Compound, Symmetry, Theory, Frequency of the softest zone-centre optic mode with a machine-learning interatomic potential (negative when imaginary) [cm^-1], "ω_max(Γ) (MLIP, no LO-TO splitting) [cm^-1]", Minimum phonon frequency over cell-doubling q-points with a machine-learned interatomic potential (negative values denote imaginary frequencies) [cm^-1], "Frequency of the most unstable phonon mode with a machine-learned interatomic potential (negative, or 0 if all modes are stable) [cm^-1]", Maximum phonon frequency (machine-learning potential) [cm^-1], MLIP-predicted mean phonon wavenumber [cm^-1]
La2Si3O9, P63/m, "a learned potential, harmonic, on a structure that the potential relaxed and DFT didn't", 72, 1093, 44, 0, 1103, 466